Calculated properties

r²SCAN run on Pt7Sb (Fm-3m) finished: interband ε2 (0.5 eV) = 140, interband ε2 (0.75 eV) = 118, interband ε2 (1 eV) = 66, interband ε2 (1.25 eV) = 40, interband ε2 (1.5 eV) = 30, interband ε2 (2 eV) = 24
r²SCAN+rVV10 run on BaAg2SeS (I4cm) finished: electron density of states mass = 0.21 m_e, effective density of conduction states at 300 K = 2.3e+18 per cm³, distance to the next conduction band = 0.85 eV, hole mass = 1.7 m_e, hole density of states mass = 4.8 m_e, effective density of valence states at 300 K = 2.6e+20 per cm³
r²SCAN run on Ba2PtZn6 (P-3m1) finished: resistivity times mean free path along worst axis = 17.7 ×10⁻¹⁶ Ω m²
HSE06 run on La3BiSn4O14 (R-3m) finished: calculated least direct gap = 4.70 eV, calculated band gap with spin-orbit coupling = 4.49 eV, calculated least direct gap with spin-orbit coupling = 4.51 eV
r²SCAN run on La2CuAu (P21/m) finished: absorption of a small sphere in water (400 to 700 nm) = 28 μm²/μm³, absorption of a small sphere in water (700 to 1350 nm) = 5.2 μm²/μm³
HSE06 run on ZnCrO4 (P21/c) finished: calculated least direct gap = 3.61 eV, calculated band gap with spin-orbit coupling = 3.58 eV
r²SCAN run on Cu2PtSn (Pmmn) finished: calculated band gap = 0.0 eV
r²SCAN+rVV10 run on C11H13N5 (P-1) finished: volume = 9 Å³ per atom